At the HSE06+D3(BJ) level, GaInPSb in R3m, rhombohedral shows a calculated band gap of 0.78 eV.